Simulation summary

compound  space group  method  remark  electron effective mass [m_e]
Bi4AsPSe3S  Cm  DFT-r2SCAN  doubtful  0.23